Simulation summary

PdZrWSe₆, neutral V_Se center (site 2 of 6) in a sheet, 27-atom host supercell by r2SCAN meta-GGA → DOS near EF (about ±0.4 eV) 0.202 states/eV per atom
(100)-oriented tetragonal Pt₂AgGa₂ surface (P4/mbm, #127), d_slab = 7.4 Å by r²SCAN+SOC → electron work function 4.91 eV
orthorhombic BeCdSe₂ (Pmn2₁, #31) by PET-MAD-S 1.6 (machine-learned potential) → shear modulus (VRH average) 28.94 GPa, Hill Young's modulus EH 74.38 GPa, Poisson's ratio (Voigt–Reuss–Hill average) 0.285, longitudinal sound speed in the polycrystalline material 4.298 km s⁻¹, polycrystalline transverse sound velocity 2.356 km s⁻¹, θD^el 278.1 K
(110)-oriented cubic Fr₂NaAsBr₆ surface (Fm-3m, #225), d_slab = 15.6 Å by HSE12 → theoretical smallest direct gap 3.730 eV